r2SCAN run on honeycomb sodium iridate finished: spin contribution to the Ir magnetic moment = 0.45 μB [lab value: ordered moment = 0.22 μB (for Ir, zigzag order, neutron diffraction)]
r2SCAN0 run on rutile-type iridium oxide finished: spin contribution to the Ir magnetic moment = 0.46 μB